θ-TaN, barium replacing tantalum, site fraction 1/18
functional: r2SCAN
DOS within ~0.4 eV of EF: 0.185 states/eV per atom

Pt12Al3Ga intermetallic (space group P-42m)
functional: MACE-MPA-0 (machine-learned potential)
heat of formation: -0.6 eV/atom